First-principles data

Compound	Symmetry	Case	Theory	Remark	Result
elemental silicon-I	-	defect pair of substitutional tin and fluorine in an interstitial position, μ_tot(q = +1) = 0 μB, μ_tot(q = 0) = 1 μB, q = +1 in a metastable atomic configuration	hybrid DFT (HSE06)	it has rearranged away from the named sites; one charge is never the lowest (negative U); the pair isn't bound at some charges	transition level ε(+1/0) measured from the VBM 0.98 eV; transition level ε(+1/0) measured down from the CBM 0.16 eV
ZrSi2	Cmcm	free-standing 0.84 nm thick (110) film, 14 atomic layers, both faces Si-terminated and cut 0.37 Å above the next Si layer, 300 K, current along [1-10]	RPBE on rescaled r²SCAN geometries	not checked against measurements	width-normalized ballistic conductance at ΔEF = -0.2 eV 3.46 G₀/nm; width-normalized ballistic conductance at ΔEF = -0.1 eV 3.30 G₀/nm; width-normalized ballistic conductance at ΔEF = +0.1 eV 2.40 G₀/nm; width-normalized ballistic conductance at ΔEF = +0.2 eV 2.31 G₀/nm
Ce-substituted Pca2₁ Hf0.5Zr0.5O2, 12.5% of cation sites	-	(111) thin film, in-plane biaxial strain -2%, one Hf14Zr14Ce4O64 quasirandom supercell, homogeneous ferroelectric switching along the Pbcm path in which O²⁻ penetrates the cation planes	HSE06 on r²SCAN+rVV10 geometries	-	calculated E_gap (at the transition state) 4.0 eV
zirconium(III) nitride	Fm-3m	vacancy-assisted iridium migration, on the Zr sublattice, in a pair with one Zr vacancy	PBEsol on r²SCAN geometries	not checked against measurements	solute–vacancy binding enthalpy at 0 K (positive when the pair is bound) 0.11 eV
adsorbate-free Cu(100)	-	surface Cu atom (bonded to 8 Cu, and to Cl of the adsorbate; level with the adsorbate-free surface's top heavy atom; one of 8 alike) beside reacted Cl2 (split into 2 × Cl (on Cu)), coverage = 0.99/nm2	RPBE ΔSCF on r²SCAN+rVV10 geometries	other products may be lower	Cu 2p3/2 BE (vs. EF, one-point calibration to experiment) 932.53 eV; Cu 2p3/2 binding energy shift relative to the substrate peak -0.28 eV
Zn+Ge co-substituted rocksalt AlN (cation-site fractions: 12.5% Zn, 12.5% Ge)	-	zero pressure, one Al36Zn6Ge6N48 SQS	DFT (r2SCAN)	the same calculation in r2SCAN+rVV10 missed its lab check	energy referenced to the wurtzite polymorph 482.8 meV per formula unit
hafnium(IV) silicate	I4_1/amd	defect pair of an aluminum substitutional on silicon and a silicon antisite on the hafnium site, charge 0, spin 1/2, about C1 symmetry, nucleus: O with 1 Si at 1.64 Å and 1 Hf at 2.12 Å, 2.18 Å from the atom with the most spin	hybrid DFT (HSE06)	a lower, rearranged state exists	isotropic part of the ¹⁷O hyperfine tensor -88.9 MHz; ¹⁷O dipolar hyperfine coupling T (A∥ = a_iso + 2T) -71.6 MHz; ¹⁷O quadrupolar coupling constant CQ 6.89 MHz; electric field gradient asymmetry parameter 0.79; site spin magnetisation (Voronoi-cell integration) 0.435 electrons; PAW-sphere s spin population of the atom 0.014 electrons
Cl2 on the clean bixbyite Y2O3(111) surface	-	undissociated, 0.52 molecules/nm²	HSE06-D3//r²SCAN+rVV10	not checked against measurements; at best metastable, as a reacted form is lower in r2SCAN+rVV10	E_ads (negative for stable adsorption) -0.92 eV